Calculated properties

compound	system	functional	work function [eV]
iron mononitride	(110)-oriented film, slab thickness of about 9 Å	revPBE	4.86